Computed values

At the LDA level, Cd3HgSe4 (Pm-3m) shows a volume of 22.0 Å³/atom.